DFT results

When tetragonal RbNaO [P4/nmm, no. 129] is calculated with rev-vdW-DF2, the enthalpy of formation is -1.21 eV/atom.

We ran r²SCAN+U+rVV10 on the (100) surface plane of orthorhombic Li2Mn2Si2O7 [Ama2, no. 40] and found that its ionisation energy is 5.32 eV.

We ran r²SCANh on α-BiNbO4 and found that its enthalpy of formation is -2.30 eV/atom.

We ran HSE06, of the electrons alone, at long wavelengths on double perovskite Ba2YSbO6 [Fm-3m] and found that its birefringence is 0.000 and its optical index n is 1.949.

When perovskite LaScO3 is calculated with r²SCAN+rVV10, the maximum acousto-optical figure of merit n⁶p²/(ρv³) for longitudinal sound waves is 0.45 10⁻¹⁵ s³/kg, the max. Brillouin FOM (n⁷p²/ρv) is 43.8 10⁻⁹ m² s/kg, the pressure coefficient of the mean refractive index is 0.91 10⁻³ per GPa and the stress-optical constant C_max is 3.57 per TPa.

We ran r2SCAN meta-GGA on aluminate sodalite Cd4Al6O12Te and found that its modulus of elasticity in shear is 34 GPa and its Young's modulus is 92 GPa.

We ran r²SCAN+rVV10 on BaDyCuTe3 [Cmcm] and found that its ρ is 6.72 g/cc and its ΔE vs. competing phases is -37 meV atom⁻¹.

We ran a calculation of effective masses (r²SCAN on HSE06's structure, without spin-orbit coupling) on Zn8Se7S [F-43m] and found that its electron effective mass for density of states calculations is 0.14 m_0, its hole DOS mass is 2.03 m_0, its ⟨mh*⟩ is 0.68 m_0, its smallest vertical gap to the next band up among states near the conduction band edge is 1.09 eV, its effective electron mass mn* in the direction of lowest mass is 0.14 m_0 and its electron effective mass in the heaviest direction is 0.14 m_0.

When BaCaO2 [Pnma] is calculated with r2SCAN meta-GGA, the K0 is 84 GPa.

We ran r2SCAN meta-GGA on tetragonal CaGa2Te4 [I422, no. 97] (temperature: 300) and found that its largest eigenvalue of κ_lat (r2SCAN, phonon BTE, T = 300 K) is 1.94 W/m·K, its isotopically pure average lattice thermal conductivity at room temperature (r2SCAN, BTE) is 1.09 W/m·K, its 4ph scattering rate Γ_4ph normalised by the total rate for heat-carrying modes at room temperature (BTE with r2SCAN force constants) is 15.5 %, its MFP below which phonons contribute 50% of κ_lat at room temperature (r²SCAN, BTE) is 9.8 nm, its aa component of the lattice thermal conductivity tensor at room temperature (BTE with r2SCAN force constants) is 0.63 W/m·K and its b-axis κl at room temperature obtained by solving the BTE with the r²SCAN functional is 0.63 W/m·K.

We ran G0W0 from r²SCAN (with r²SCAN's spin-orbit coupling added) on orthorhombic ordered PbZr0.4Ti0.6O3 [Pmm2, no. 25] and found that its calculated minimum direct band gap (G0W0+SOC) is 3.80 eV and its calculated minimum direct gap minus fundamental gap from G0W0 with spin-orbit coupling is 0.06 eV.

We ran Meep, on r²SCAN with the gap of G0W0 from r²SCAN on triclinic Ta2Sb4O11 [P-1, no. 2] (gap: G0W0, wavelength: 532, pitch: 239, height: 266) and found that its flat-lens zone efficiency at λ = 532 nm is 40.9 %.

When orthorhombic ordered Mg0.5Hg0.5Se [Pmn21, no. 31] (temperature: 600, bands: hse06, carriers: electrons, doping: 19) is calculated with strained cells' levels (r²SCAN, without spin-orbit coupling), the deformation potential constant E1 for electrons is 3.5 eV.

When the (0001) surface of Mg4Nb2O9 [P-3c1] is calculated with r2SCAN meta-GGA, the ionisation energy is 5.70 eV.

When orthorhombic MgGa2SiN4 [Pmn21, no. 31] is calculated with r2SCAN meta-GGA, the average volume per atom is 11.0 Å³/atom.

When the (010) surface of InGaTe3 [Cc] is calculated with r2SCAN meta-GGA, the ionisation energy is 5.20 eV.